Pt3Ag2 (C2/m), (001) surface plane, t_film = 13.5 Å | DFT (r2SCAN) | surface energy 1.33 J/m2
TiMo5 (P2/m), (100) surface plane, t_film = 8.3 Å | MACE-MPA-0 (machine-learned potential) | surface energy 3.31 J/m2
TiHfCN (R3m), (11-20) surface plane, t_film = 6.3 Å | PET-MAD-S 1.6 (machine-learned potential) | surface energy 3.39 J/m2
Mg2STe (P3m1), (11-20) surface plane, t_film = 6.4 Å | DFT (r2SCAN) (remark: doubtful: it includes the strain energy of another functional's geometry) | surface energy 0.41 J/m2
orthorhombic MgSiN2 (Pna21), (100) surface, 7.9 Å film | PET-OMat-S+D3(BJ) (machine-learned potential) | surface energy 2.31 J/m2
wurtzite CdSe (P6_3mc), (10-10) surface plane, t_film = 11.2 Å | rSCAN (remark: doubtful: it includes the strain energy of another functional's geometry) | surface energy 0.32 J/m2
Cd3HgS2Se2 (Cm), (010) surface plane, t_film = 4.3 Å | PBE+D3 (remark: doubtful: it includes the strain energy of another functional's geometry) | surface energy 0.36 J/m2
ZrWC2 (P-6m2), (11-20) surface, 6.1 Å film | PET-OMAD-S (machine-learned potential) | surface energy 2.66 J/m2